DFT results

O5 S1 Sr1 Ta2 (No. 8) by DFT-PBEsol => volume 15.6 Å³/atom
Pb3 Te4 Zn1 (No. 12) by PET-OMAD-S (machine-learned potential) => shear modulus (Hill average) 15.87 GPa, Young's modulus (Hill average) 42.47 GPa, Poisson's ratio (Hill average) 0.338, longitudinal speed of sound in a polycrystal 2.812 km/s, transverse speed of sound in a polycrystal 1.393 km/s, elastic Debye temperature 149.2 K
Cd5 Se3 Te2 (No. 44), (010) in-plane biaxial strain of +1.6%, no out-of-plane cell relaxation by bond-order (force field) (remark: without LO-TO splitting) => highest zone-center phonon frequency 212 cm-1
Ag5 Fe4 (No. 139) by DFT-HSE06 (remark: doubtful: it relaxed to a cell whose proportions differ from the given one's by over 8%) => net magnetic moment 1.43 μB/atom
Co1 Ir1 Ru1 Ta1 (No. 47) by DFT-r2SCAN => lattice constant a 3.764 Å, lattice constant b 3.796 Å, lattice constant c 3.850 Å, density 16.10 g/cm³, mean distance to the nearest neighbour 2.673 Å
Pd2 Sb1 Si1 Sr1 (No. 107) by DFT-PBEsol => elastic constant C33 134.7 GPa, elastic constant C44 36.01 GPa, Poisson's ratio (Hill average) 0.332, longitudinal speed of sound in a polycrystal 4.319 km/s, transverse speed of sound in a polycrystal 2.164 km/s, elastic Debye temperature 264.6 K
LaIrCu (P-6m2) by DFT-PBEsol => bulk modulus 111 GPa
Fe1 O3 Ti1 (No. 161) by DFT-r2SCAN => calculated smallest direct gap 0.669 eV
calcite CaCO3 (No. 167), +2.25% isotropic strain within the (10-10) plane by DFT (LDA) => energy relative to the unstrained cell 4.203 meV/atom, mean in-plane stress, positive in tension 2.572 GPa
Mg2 Pt1 Zn1 (No. 194) by r2SCAN-L => volume 17.7 Å³/atom
Mg2CdZnTe4 (Cm), +0.75% uniaxial strain along [010] by DD-RSH-CAM => calculated band gap 2.72 eV
Ca2 La1 Y1 Zn2 (No. 6) by HISS+SOC => density of states within about 0.4 eV of the Fermi level 0.772 states/eV per atom, energy of mixing from CaLaZn and CaYZn in the I4mm structure 9.139 meV/atom
Be1 Cd1 O2 (No. 115) by WC (remark: doubtful: it includes the strain energy of another functional's geometry) => energy relative to the Pmn21 structure 74.76 meV/atom
Ag3 Au1 Ta6 (No. 38) by PET-OMat-S (machine-learned potential) => volume 17.9 Å³/atom
As1 Cu1 (No. 164) by DFT-PBEsol => calculated band gap 0.00 eV
AgBSe2 (Cc) by PET-MAD-S 1.6 (machine-learned potential) => bulk modulus 33 GPa
Mn1 Pt2 (No. 71) by DFT-r2SCAN (remark: not the ground state) => density of states within about 0.2 eV of the Fermi level 0.928 states/eV per atom, mean Fermi velocity 3.800 10⁵ m/s, spin polarisation near the Fermi level 25.83 %, largest spin moment on one atom 4.079 μB
Al1 Ni1 Ru1 Ti1 (No. 216), in the HfRuNiAl lattice by WC => net magnetic moment 0.00 μB/atom
Cd5 S2 Te3 (No. 119) by DFT-r2SCAN => calculated smallest direct gap 1.024 eV
Au4 Sc1 (No. 87), +2.4% uniaxial strain parallel to [110] by DFT-PBEsol => calculated band gap 0.00 eV
InGa2N3 (P3m1) by PBEsol on HSE06 bands with spin–orbit coupling => hole mobility at 300 K (in the basal plane) 69.82 cm²/(V s), hole mobility at 300 K (along c) 12.69 cm²/(V s), hole mobility at 300 K (in the strained plane, on average) 69.82 cm²/(V s), hole mobility at 300 K (normal to the strained plane) 12.69 cm²/(V s)
Ag1 K2 Na1 O2 (No. 115) by DFT-PBEsol (remark: doubtful) => static dielectric constant 24.8
Bi1 Ca1 (No. 194), -0.8% isotropic strain within the (0001) plane by DFT-HSE06 => volume 34.3 Å³/atom
YAlCO (P63mc) by DFT-r2SCAN => lattice constant a 3.440 Å, lattice constant c 10.45 Å, density 4.465 g/cm³, mean distance to the nearest neighbour 1.998 Å